compound & system & functional & remark & result \\
\hline
HfS$_2$/In2Se3-oct vdW heterojunction & - & HSE06 with r2SCAN's spin-orbit shift & - & calculated E$_g$(In$_2$Se$_3$-oct) 1.504 eV; calculated E$_g$(HfS$_2$) 2.007 eV \\
interface of BaSnO$_3$ with SrGe$_{0.5}$Zr$_{0.5}$O$_3$, strained to Ca$_{0.5}$Pb$_{0.5}$Hf$_{0.25}$Sn$_{0.75}$O$_3$ (001) & - & a dielectric-dependent hybrid + SOC & - & band offset VBM(BaSnO$_3$) − VBM(SrZr$_{0.5}$Ge$_{0.5}$O$_3$) -0.379 eV; calculated E$_g$(BaSnO$_3$) 3.614 eV; calculated E$_g$(SrGe0.5Zr0.5O3) 6.478 eV \\
interface of In$_{0.5}$Ga$_{0.5}$As$_{0.25}$P$_{0.75}$ with Ge, strained to GaAs (110) & - & HSE06 + SOC & - & band offset VBM(In$_{0.5}$Ga$_{0.5}$As$_{0.25}$P$_{0.75}$) − VBM(Ge) -0.801 eV; calculated E$_g$(In$_{0.5}$Ga$_{0.5}$As$_{0.25}$P$_{0.75}$) 1.648 eV; calculated E$_g$(Ge) 0.711 eV \\
TiSi contact on AlGaSb$_2$(001) & - & r2SCAN with HSE06 band edges & this method failed a lab check: a barrier's change between two contacts on one III–V crystal; this method failed a lab check: a barrier's change between two nitrides or other such compounds on Si or Ge & n-SBH 0.43 eV; p-SBH 0.42 eV \\
LiAlSi(110) with a RuAl(110) overlayer & - & r2SCAN+rVV10 with HSE06 band edges & this method failed a lab check: a barrier's change between two metals on one substrate & n-SBH 0.16 eV; p-SBH 0.31 eV \\
C in place of Si at the interface of C49-TiSi2(010) on Si(001) & 1.69×10¹⁴ per cm² & r2SCAN meta-GGA & another sort of site lies lower; the contact is strongly strained; a lone dopant may differ; an idealized interface; this method failed its lab check & segregation energy relative to bulk silicon -0.77 eV; ΔE$_{seg}$ from C49-TiSi$_2$ -0.68 eV; E$_{bulk}$(impurity in C49-TiSi$_2$) − E$_{bulk}$(impurity in Si) -0.10 eV \\
In-doped NiSi(100)/Si(111) interface (In on Si site) & 1.3×10¹⁴ atoms/cm² & r2SCAN meta-GGA & an idealized interface; this method failed its lab check & barrier height for electrons (Φ$_B$,n) 0.32 eV; hole Schottky barrier height 0.45 eV \\
interface of AlP$_{0.75}$As$_{0.25}$ with Ge, strained to Ge (110) & - & HSE06 + SOC & - & band offset VBM(AlAs$_{0.25}$P$_{0.75}$) − VBM(Ge) -1.476 eV; calculated E$_g$(AlP0.75As0.25) 1.984 eV; calculated E$_g$(Ge) 0.716 eV \\